{"formula": "clean a-InGaZnO4 slab", "case": "surface O atom (bonded to Ga, Zn and In, and to Ti of the adsorbate; 1.7 Å below the adsorbate-free surface's top heavy atom) beside intact adsorbed TiCl4, θ = 0.86 nm⁻²", "xc": "r2SCAN+rVV10", "remark": "one small patch, and a learned potential made the glass", "interatomic distance between bonded O and Ga atoms [Å]": 1.93, "interatomic distance between bonded O and Zn atoms [Å]": 2.01, "interatomic distance between bonded O and In atoms [Å]": 2.39, "distance from surface O to the bonded Ti atom of the adsorbate [Å]": 2.12}